## Au2Pd3Mg3 (#47)
r2SCAN results
resistivity–mean free path product along the worst axis: 19.0 ×10⁻¹⁶ Ω m²

## Sn3InBa2 (#8)
r2SCAN results
resistivity–mean free path product along the worst axis: 37.5 ×10⁻¹⁶ Ω m²